Calculated properties

Calculations on solid Ga2(C2H7N2)2(Me)4 (C2H7N2 has SMILES CN(C)[NH-]) (crystalline molecular solid, P1̄ symmetry, primitive-cell Z = 1) with rev-vdW-DF2 (remark: this method missed its lab check on differences between like compounds; melting and decomposition are ignored; this method overstates metal-organics' vapor pressures, on average over tenfold; this functional's sublimation energies depend on the pseudopotentials) yield a base-10 logarithm of the vapor pressure in Pa at 25 °C of 0.3, a base-10 logarithm of the vapor pressure in Pa at 75 °C of 2.6, a base-10 logarithm of the vapor pressure in Pa at 125 °C of 4.4 and a T_sub(P_vap = 1 Torr) of 336 K.
Calculations on Pd_2/WC(0001)-W (clean surface, W-terminated) (lowest-energy structure found, unreacted with the surface) with r²SCAN+rVV10 (remark: this method missed its lab check) yield a binding energy per atom relative to isolated adatoms (positive = bound) of 0.04 eV, a single-atom removal energy, referenced to an isolated adatom on the surface of 0.08 eV and a cohesive energy per atom of the adsorbed cluster, including its bonding to the surface, vs. free atoms (positive = bound) of 4.91 eV.